Computed values

r²SCAN+rVV10 run on Ta₂O₅ (amorphous), reaction Ta-O + HF → Ta-F + H-O of one molecule with one Ta-O bond, at one 2.01 Å bond picked for a low transition state, with the attacked Ta bonded to 5 O, and the leaving O to 3 Ta at angles of 100° and 141° to the bond, with the molecule beside it, before it reacts (remark: a learned potential made the glass) finished: Bader effective charge of the Ta being attacked = 2.97 e, partial charge (Bader) on the leaving O = -1.25 e, Bader charge of the fluorine from the molecule = -0.80 e, Bader charge q(H) of the transferred atom = 0.75 e